[DD-PBE0 on HSE06 geometries] HfSiO4 [I41/amd], Ti on Hf's site next to a vacancy of Hf, charge -1, spin 1/2, about C1 symmetry, nucleus: Ti with 7 O at 1.81 to 2.15 Å, part of the defect, 4.0 Å from the atom with the most spin (remark: not checked against measurements; this charge is never the stable one): ⁴⁷Ti quadrupolar coupling constant = -50.8 MHz
[PBEsol on HSE06 geometries] Al2O3 on gallium-terminated (001) GaAs, Ga dangling bond (backed by two As and one O) (charge -1; 0.2 Å into the GaAs from the interface; nearest its centre are Ga at 0.0 Å, O at 2.3 Å and As at 2.6 Å) in a stack (remark: atoms' shifts narrowly missed their lab check; one small model of the interface; includes a wider rearrangement of the stack): initial-state Ga 2p BE with the defect minus that without it, for one atom 0.0 Å from the defect center = -0.70 eV, initial-state O 1s BE with the defect minus that without it, for one atom 2.3 Å from the defect center = -0.71 eV, initial-state As 3d BE with the defect minus that without it, for one atom 2.6 Å from the defect center = -0.28 eV, initial-state As 3d BE with the defect minus that without it, for one atom 2.7 Å from the defect center = -0.43 eV, initial-state O 1s BE with the defect minus that without it, for one atom 3.0 Å from the defect center = -0.51 eV, initial-state Al 2p BE with the defect minus that without it, for one atom 3.1 Å from the defect center = -0.90 eV
[BEEF-vdW on rescaled rev-vdW-DF2 geometries] Al/Rh-terminated RhAl(110) with one Rh atom 2.3 Å below the surface replaced by Ir (remark: the same calculation in rev-vdW-DF2 missed its lab check on pure metals): substitution energy of Ir for Rh relative to bulk Ir and bulk Rh = 0.29 eV
[HISS] C dangling bond (backed by three C, a C on a Si site of the top layer) with added O near the interface of SiO2 on the polar faces of 4H-SiC (model 4), 1.1 Å deep in 4H-SiC, interface 1, Si-face (0001) 4H-SiC/SiO2 (remark: one site in one model; a lower structure may be missing; the defect moves or rebonds away from this site; its depth differs with its charge; the same calculation in HSE06 missed its lab check): defect level (0/-1) above E_V of 4H-SiC = 2.21 eV
[PBEsol + non-self-consistent spin-orbit coupling on rescaled r²SCAN geometries] ZrN [Fm-3m], free-standing 1.03 nm diameter [100] nanowire, 32 atoms per repeat, as Zr16N16: DOS at E_F = 0.581 states/(eV atom)
[ωB97X-D3(BJ)] product adduct in the gas-phase ligand-exchange reaction of TaH(CH3)3Cl with AlH3 to give TaH2(CH3)3 and AlH2Cl, singlet state: r_Al–Cl (bond formed during the reaction) = 2.14 Å, Mayer bond order of the new Al–Cl bond made by the reaction = 1.08
[ωB97M-V/SMD//B3LYP-D4] the aqueous cleavage of the Si-O bond of Si(OH)2-O in the ring Si(OH)2O(SiH2O)3 (a cluster model of SiO2) by OH⁻ with N(CH3)4⁺, 3 further explicit waters, etchant at 1 mol/L, its parts already together, associative path (remark: this method missed its lab check): Gibbs free energy barrier at 25 °C (largest rise from the reactants or any preceding minimum) = 52.8 kJ/mol, lg(k/s⁻¹) per bond from Eyring theory at 25 °C and c(preassociated etchant) = 1 mol/L = 3.5
[PBEsol on HSE06 geometries] monoclinic ZrO2 [P21/c], (Cl_O + Nb_Zr) complex, charge -1, spin 1/2, on the O site with 3 Zr at a mean 2.09 Å, about C1 symmetry, nucleus: Zr with 6 O at 2.03 to 2.26 Å and 1 Cl at 2.61 Å, 3.62 Å from the atom with the most spin: ∫(ρ↑ − ρ↓) dV over the atom's Voronoi cell = 0.003 electrons